Calculated properties

According to rev-vdW-DF2, SiBrN(CH3)2 adsorbed on the Si-terminated HfSi(210) surface (b < c < a) has a silicon–bromine bond length in the adsorbate of 2.50 Å.
According to ωB97M-V/SMD//B3LYP-D4, the breaking of the Si–N bond by two molecules of aqueous HF in a Si(NH2)(OH)2-NH2 cluster representing silicon nitride (associative reaction path, 1 M etchant as a preformed complex, 3 added explicit waters) (remark: this method missed its lab check) has an electronic energy change from the isolated reactants to intermediate 3 (adduct) of -203.2 kJ/mol, an electronic energy ΔE of transition state 4 (Si–N bond rupture) referenced to the free reactants of -151.2 kJ/mol and a relative electronic energy of the product complex (separated reactants set to zero) of -204.7 kJ/mol.